Simulation summary

* Br1 I3 K2 Sn1 (Immm, No. 71): r2SCAN E_f -1.3 eV per atom
* Hf2Mo2C3 (I4/mmm): AM05 (remark: doubtful: it includes the strain energy of another functional's geometry) E_f -0.5 eV per atom
* Br1 Cl2 Sc1 (C2/m, No. 12): LDA E_f -2.3 eV per atom
* Cu1 Sr2 Zn1 (R3m, No. 160): MACE-MPA-0 (machine-learned potential) E_f -0.2 eV per atom
* Sr2NaLaIr (P4/mmm): AM05 E_f -0.1 eV per atom
* InPbO3 (P-31m): LDA E_f -1.3 eV per atom
* Al4 Cu1 Ir3 (P4/mmm, No. 123): SevenNet-0 (machine-learned potential) E_f -0.8 eV per atom
* Ag1 Au1 In4 (P4/mmm, No. 123): HSE06 E_f -0.1 eV per atom